Computed values

## RhMo in R-3m
PET-OMAD-S (machine-learned potential) results
E − E(Pmma): 167.1 meV per atom